compound, method, remark, Ni–V pair migration energy (W sites) [eV], migration barrier of the Ni interstitial or interstitialcy [eV]
Ni impurity diffusion in bulk bcc-W, r2SCAN meta-GGA, this method missed its lab check, 1.75, 0.11